Calculated properties

an O vacancy with added 2 H near the interface of orthorhombic Hf0.5Zr0.5O2(100) on amorphous SiO2, 0.6 Å into the amorphous SiO2 from interface 1 / HISS (remark: one site in one model; includes a wider rearrangement of the stack; the passivant doesn't stay bonded at the defect; not checked against measurements) / binding energy (positive if bound) relative to 2 free H atoms (Fermi level at the VBM of orthorhombic Hf0.5Zr0.5O2): 11.75 eV / binding energy (positive if bound) relative to 2 free H atoms (Fermi level at mid-gap of orthorhombic Hf0.5Zr0.5O2): 5.31 eV
amorphous InGaO_x (In/Ga = 1/1), O atom (bonded to 1 In and 2 Ga at 1.86 to 2.03 Å), non-defective cell, melt-quench realization 8 / r2SCAN with semicore states (remark: such values missed their lab check; a learned potential made the glass) / C_Q (e²qQ/h) of ¹⁷O: 4.20 MHz
P diffusion along the coherent interface of Rh(111) with Ru(0001), 1:1 lattice match, 0° rotation, strains of -0.6% and -0.6% in Ru / RPBE (remark: the same calculation in r2SCAN missed its lab check; an idealized interface) / energy of P in the substitutional position above its ground-state configuration there: 0.00 eV / energy of the P–vacancy complex on Rh sites above the most stable P configuration there: 1.25 eV / relative energy of the P interstitial or interstitialcy, referenced to the most stable P state there: 0.70 eV
Si32P4O74 supercell representing PSG with Si/P = 8, reaction Si-O + CH3OH → Si-OCH3 + H-O of one molecule with one Si-O bond, single typical site: bond length 1.61 Å, Si under attack with 4 O neighbors, departing O with 2 Si neighbors and a bond angle of 132° / transition-state theory on r2SCAN+rVV10 (remark: not checked against measurements; the glass is a bond-switching model; no tunnelling or back reaction) / log10 prefactor (s⁻¹, incl. ZPE term, 900 °C): 11.5
GeTe (germanium(II) telluride) [R3m], polar rhombohedral structure, [10-11] uniaxial tension, remaining stresses fully relaxed / HSE06 on r2SCAN geometries (remark: on a coarse k-mesh that may miss the band edges) / band gap at the r2SCAN maximum stress: 0.62 eV
Si dangling bond (backed by three Si) with P in place of the Si near the interface of nitrided SiO2 on Si(001), z = 1.4 Å into Si, with z = 0 at interface 1 / HSE06 (remark: one site in one model) / net magnetic moment (spin only) in charge state 0: 0.00 μ_B / distance from the P atom to its nearest bonded neighbor, Si, in the 0 charge state: 2.288 Å / intrinsic atomic orbital charge, P atom, q = 0: -0.26 e
outward diffusion of N at the Co/Si-terminated CoSi(100) surface, 1.3 N atoms/nm², from its most stable site 2.15 to 4.3 Å deep to that up to 2.15 Å deep / r2SCAN+rVV10 on rescaled rev-vdW-DF2 geometries (remark: not checked against measurements; the slab may have a lower magnetic state; a lower route may have been missed) / overall activation energy (no ZPE): 1.13 eV
amorphous In-Ga oxide (In:Ga = 2:1), Ga atom (neighbours O at 1.90, 1.91, 1.97 and 2.02 Å; H at 1.72 Å; nearest metal Ga at 3.11 Å; 1.72 Å from the defect) at an O vacancy with one H 4.4 Å away (charge +1; as H on metal; the missing O was bonded to 1 In and 2 Ga; the metals nearest to the vacant site are Ga at 2.1 Å, Ga at 2.5 Å, In at 2.7 Å, In at 3.1 Å and Ga at 3.2 Å) / LAK on r2SCAN geometries (remark: such values missed their lab check; a learned potential made the glass) / C_Q (e²qQ/h) of ⁷¹Ga: 13.7 MHz / EFG asymmetry parameter η: 0.13
bare NiAl(110), ordered monolayer of the carboxylic acid C12H24O3 (R-COOH → RCOO* + ½ H2, R = 11-hydroxyundecyl) / optB88-vdW on rev-vdW-DF2 geometries (remark: not checked against measurements; a small difference, which magnifies errors) / reaction energy ΔEr per molecule inserted into the monolayer (from 3.46 to 4.33 molecules/nm², negative if downhill): -3.2 eV
gaseous SiCl3(O2CH), name: trichloro(formato)silane / G0W0@ωB97X-D3(BJ)//ωB97X-D3(BJ) / ionization energy of occupied level 1, counted from the highest, degenerate levels grouped: 11.8 eV / ionization energy of occupied level 2, counted from the highest, degenerate levels grouped: 12.2 eV / ionization energy of occupied level 3, counted from the highest, degenerate levels grouped: 12.4 eV / ionization energy of occupied level 4, counted from the highest, degenerate levels grouped: 12.5 eV / ionization energy of occupied level 5, counted from the highest, degenerate levels grouped: 13.1 eV / ionization energy of occupied level 6, counted from the highest, degenerate levels grouped: 13.2 eV
diamond-cubic germanium, C_Ge-N_Ge, lowest formation energy configuration for each q / DD-r2SCAN / (−2/−1) thermodynamic transition level above the valence band edge: 0.43 eV / pressure coefficient of the (-1/-2) charge transition level with respect to the valence band edge: 147 meV/GPa / pressure coefficient of EC − ε(-1/-2): -98 meV/GPa
bare Al(111) slab, C atom (in C5H5; bonded to H and 2 C, and to Al of the surface) of the adsorbed product of the step CoCp2 → Co(C5H5)* + C5H5*, at a coverage of 0.91/nm² / PBEsol ΔSCF on r2SCAN+rVV10 geometries (remark: not checked against measurements; the product may have lower forms) / XPS chemical shift of C 1s vs. C bonded to 4 H in CH4(g) (adsorbate-free surface work function added): -2.41 eV
bare (111) face of Cu2O, C atom (in C4H10AlO; bonded to H, O and 2 C) of reacted AlMe2(OiPr) (split into C4H10AlO (on Cu and O) and CH3 (on O)), at a coverage of 0.81/nm² / r2SCAN ΔSCF on r2SCAN+rVV10 geometries (remark: not checked against measurements; another termination may be more stable; the surface is metastable, as it has a lower form; includes a rearrangement of the slab; other products may be lower) / C 1s CLS (zero at C attached to H, O and 2 C in gas-phase Me2AlOiPr): -0.08 eV / initial-state part of the C 1s shift (relative to C bonded to H, O and 2 C in gaseous AlMe2(OiPr)): 1.33 eV / core-hole screening contribution to the C 1s shift relative to C bonded to H, O and 2 C in gaseous dimethylaluminium isopropoxide: -1.41 eV
bare Ni(111), ordered monolayer of the phosphonic acid C11H25O4P (R-PO(OH)2 → RPO3H* + ½ H2, R = 11-hydroxyundecyl) / BEEF-vdW on rev-vdW-DF2 geometries (remark: this kind of calculation missed its lab check) / grafting density σ with minimum energy per molecule (σ = 3.21, 3.85 or 4.81): 4.81 molecules/nm²
MgO [Fm-3m], recoiling O atom, bonded to 6 Mg, 184-atom cell at 0 K, kicked along [0.63 1 -0.58], 40° from pointing at a bonded neighbour, on a line that passes 0.9 Å from the Mg atom 3.5 Å ahead, one trajectory after a recoil of 81 eV / RPBE on r2SCAN geometries (remark: not checked against measurements) / max. PE over trajectory frames (perfect lattice taken as zero): 53.65 eV
hydroxylated anatase TiO2(001) slab with 4.7 terminally bound OH per nm² of surface, Ti atom (in C12H30N3Ti; bonded to 3 N, and to O of the surface) of the adsorbed product of the step O-H* + Ti(NEt2)4 → O-Ti(NEt2)3* + HNEt2, at a coverage of 0.78/nm² / r2SCAN ΔSCF on r2SCAN+rVV10 geometries (remark: its lab check passed, but had no case like this; the real surface's full reconstruction is left out; the product may have lower forms; less sure for a transition metal in a compound) / ΔBE(Ti 2p3/2) vs. the substrate peak: -2.72 eV / Ti 2p3/2 BE shift from the substrate line (initial-state part only): -2.86 eV / core-hole screening contribution to the Ti 2p3/2 BE shift relative to the substrate signal: 0.14 eV
Si0.5Ge0.5(100)(2×1) surface with one hydrogen atom bonded to each end of every dimer, surface Si atom (bonded to 3 Ge, and to Al of the adsorbate; level with the adsorbate-free surface's top heavy atom) beside the adsorbed product of the step Si-H* + AlMe3 → Si-AlMe2* + CH4, at a coverage of 0.82/nm² / r2SCAN+rVV10 (remark: one random arrangement of the alloy; the product may have lower forms) / minimum Si–Ge bond length: 2.39 Å / largest bond length d(Si–Ge): 2.46 Å / bond length between surface Si and adsorbate Al: 2.45 Å
amorphous In-Ga-Zn oxide (In:Ga:Zn = 2:3:1), O atom (bonded to 3 In and 1 Zn; 2.91 Å from the defect) at an O vacancy holding two H (charge +2; as one H on metal and a hydroxyl; the missing O was bonded to 1 In and 2 Ga; nearest metals Ga at 1.9 Å, In at 2.1 Å, Ga at 2.5 Å, In at 3.1 Å and Ga at 3.5 Å) / HSE06 on r2SCAN geometries (remark: such values missed their lab check; a learned potential made the glass) / C_Q (e²qQ/h) of ¹⁷O: -2.35 MHz
O_i near the a-ZrO2/a-Al2O3 interface, depth 1.2 Å in a-Al2O3 from interface 2, q = 0: 1 Al, 1 O and 1 Zr neighbours, q = -2: 2 Al and 1 Zr neighbours / r2SCAN (remark: one site in one model; the defect moves or rebonds away from this site; not converged with the cell's size; its depth differs with its charge; the same calculation in HSE06 missed its lab check) / effective correlation energy U_eff at charge state -1: -0.57 eV
polar o-HfO2 with 12.5% of the cations replaced by Y and 3.12% of the O sites left vacant as compensation, (111)-oriented film at +2% epitaxial strain, biaxial, one Hf28Y4O62 special quasirandom structure, uniform switching through the Pbcm phase, oxygen ions passing through the cation planes / HSE06 on r2SCAN+rVV10 geometries (remark: not checked against measurements) / ferroelectric switching barrier: 218.6 meV per formula unit
otherwise clean GaP(110), reaction C2H5* + H* → C2H6(g) (recombinative desorption) at two top atoms that face each other across a trough (Ga-C2H5 and P-H), 1.25 nm² cell / transition-state theory on HSE06-D3(BJ)//r2SCAN+rVV10 (remark: r2SCAN+rVV10 missed its lab check on barriers) / log₁₀(k/s⁻¹) for barrier crossing at 400 °C: 4.0 / log₁₀(k/s⁻¹) for barrier crossing at 550 °C: 5.6 / log₁₀(k/s⁻¹) for barrier crossing at 700 °C: 6.8
B4 zinc monoxide, Cu_Zn-S_O, lowest formation energy configuration for each q / r2SCAN (remark: not checked against measurements) / relaxation volume in charge state +2 with the Fermi level at the valence band maximum: 21.9 Å3 / relaxation volume for q = +2, EF at the CBM: 25.2 Å3 / linear strain dependence of the formation energy under in-plane biaxial tension on (001), defect charge +2, Fermi level pinned at the valence band edge: -162 meV/% / dE_f/dε for uniaxial stress ∥ [100] (ε > 0 in tension, q = +2, EF = E_VBM, min. over orientations): -81 meV/% / max. dE_f/dε over orientations (uniaxial stress ∥ [100], tensile ε > 0, q = +2, EF = E_VBM): 17 meV/%
HfZrO4 (hafnium zirconate) [Pc], Ga_Hf-Ti_Hf, polar orthorhombic phase, Hf and Zr in alternate (001) planes, charge 0, spin 1/2, about C1 symmetry, nucleus: O with 2 Hf at 2.06 to 2.13 Å and 1 Zr at 2.17 Å, 4.77 Å from the atom with the most spin / PBEsol on HSE06 geometries (remark: a lower, rearranged state exists) / ¹⁷O Fermi contact term: -4.74 MHz / anisotropic ¹⁷O hyperfine coupling constant b (A∥ = a + 2b): -8.36 MHz / e²qQ/h for ¹⁷O: 0.68 MHz / net spin within the atom's Voronoi cell: 0.052 electrons
zinc substituting for hafnium near the interface of amorphous HfO2 on amorphous InGa3Zn2O8, a-HfO2 side, 0.9 Å from interface 2, site with 6 O nearest neighbors / TASK (remark: one site in one model; the glass itself may hold the carrier; involves a charge at which the stack's own anions bond to each other; the same calculation in HSE06 missed its lab check) / 0/-2 CTL referenced to the VBM of amorphous InGa3Zn2O8: 0.62 eV
one Nb atom on free-standing monolayer 1T-ZrS2 with two S vacancies, one in each face and as close as they can be, where it lands / r2SCAN+rVV10 (remark: this method missed its lab check) / distance from the sheet's mid-plane: 2.08 Å
F-covered AlN(0001) (3 F per 4 topmost Al), B atom (bonded to 3 Cl, and to F of the surface) of intact adsorbed BCl3, at a coverage of 1.00/nm² / HSE06 ΔSCF on r2SCAN+rVV10 geometries (remark: its lab check passed, but had no case like this; the slab has an unscreened polarization field; the slab's own field lowers the top's lines by roughly 0.55 eV against the substrate's; a bond of the surface opens) / binding energy Eb of the boron 1s level with respect to the vacuum level of the surface without adsorbates (calibrated to one measured line): 200.46 eV
amorphous GaZnO_x (Ga/Zn = 1/5), Zn atom (bonded to 5 O; to 4 O without the defect; 3.71 Å from the defect) at interstitial H (charge -1; as a hydroxyl; nearest metals Zn at 2.5 Å, Zn at 2.5 Å, Zn at 2.8 Å, Zn at 2.9 Å and Ga at 3.0 Å) / r2SCAN (remark: such values missed their lab check; a learned potential made the glass; metals trap two of the electrons, and in HSE06 such forms are almost never as stable as charge +1; includes a lasting rearrangement of the glass) / ⁶⁷Zn NQCC (C_Q): 19.9 MHz / EFG asymmetry parameter η: 0.84
zircon-type hafnium(IV) silicate, point defect Sb_Hf, charge -2, spin 1/2, about D2d symmetry, nucleus: Sb with 4 O at 2.25 Å, part of the defect and with the most spin / DD-PBE0 on HSE06 geometries (remark: this charge is never the stable one) / ¹²¹Sb quadrupolar coupling constant CQ: 1085 MHz / net spin within the atom's Voronoi cell: 0.480 electrons
bare Mo(110), reaction Ti(NMe2)3* → Ti(NMe2)2* + NMe2* (further dissociation; following Ti(NMe2)4 → Ti(NMe2)3* + NMe2*; the grafted Ti is bonded to four Mo of the surface), 1.12 nm² cell / r2SCAN+rVV10 / d(Ti–N) at the TS (bond cleaved): 2.77 Å / lower bound on the imaginary vibrational wavenumber of the transition state: 38 cm^-1
cubic SrTiO3 [Pm-3m], Rh on Sr's site / r2SCAN with HSE06 band edges / zero-phonon line (ZPL) for electron capture at q = +2: 2.36 eV / Franck–Condon shift for electron capture at charge +2: 0.68 eV / mean phonon energy ħω for electron capture at q = +2: 71 meV / lower bound to the Huang-Rhys S factor for electron capture at a centre in charge state +2: 9.6 / classical NMP barrier (e⁻ capture, initial charge state +2): 1.04 eV / emission linewidth at room temperature for electron capture by the +2 charge state: 0.55 eV
beta-gallium sesquioxide [C2/m], point defect Mo_Ga, 6-fold O-coordinated Ga site, mean distance 2.00 Å, total magnetic moment 0 μB for q = +3 and 1 μB for q = +2, metastable configuration for q = +3 / HSE06 + one-dimensional multiphonon theory (remark: from an extrapolated curve; other routes probably dominate; depends on where the coupling is taken; such values missed their lab check badly, and real capture can be far faster) / σn (direct multiphonon, 300 K, q = +3): 7.5e-23 cm² / σn (direct multiphonon, 150 K, q = +3): 5.5e-24 cm² / σn (direct multiphonon, 450 K, q = +3): 1.2e-21 cm² / direct multiphonon electron capture coefficient at room temperature for the defect in charge state +3: 1.7e-15 cm³/s / thermal activation energy of σn near 300 K, electron capture at q = +3: 0.15 eV
α-cristobalite SiO2(101) with a surface NH2 density of 4.9 nm⁻², Hf atom (bonded to 4 Cl, and to N and O of the surface) of intact adsorbed HfCl4, at a coverage of 0.61/nm² / PBEsol ΔSCF on r2SCAN+rVV10 geometries (remark: not checked against measurements; one of several forms of this termination; the surface is metastable, as it has a lower form; less sure for a transition metal in a compound) / EB(Hf 4f7/2) − EB(Hf 4f7/2 of Hf bonded to 4 Cl in gas-phase HfCl4): -2.48 eV